When Cs2PbBi2Te5 (R3m) is calculated with r²SCAN+rVV10, the average volume per atom is 39.2 Å3/atom.
When Tl4CdI2Br4 (P4/mnc) is calculated with r²SCAN+rVV10, the average volume per atom is 33.0 Å3/atom.
When Tl4BaS3 (R-3m) is calculated with r²SCAN+rVV10, the average volume per atom is 30.5 Å3/atom.
We ran DFT-PBE on Hf4RuPd (P4/mmm) and found that its average volume per atom is 19.1 Å3/atom.